Compound & Symmetry & Functional & Magnetic moment per atom [Bohr magnetons per atom] \\
\hline
cubic Ni3In & Pm-3m & DFT-r2SCAN & 0.23 \\